crystal & symmetry & case & functional & result \\
\hline
Ag4CdGe2S7 & Cc & interstitial F & the study of a defect (r2SCAN, against HSE06's band edges) & defect formation energy at mid-gap under the most favorable growth conditions 0.80 eV; interstitial E_f at E_F = E_g/2 (elemental chemical potential) -2.19 eV \\
Ga2CuBa3 & C2/c, monoclinic & - & r2SCAN & density ρ 5.11 g/cm³; E_compound − E_competing phases 27 meV per atom; cohesive energy (E_coh) 2.93 eV atom⁻¹; DOS(E_F) 0.70 per eV per atom \\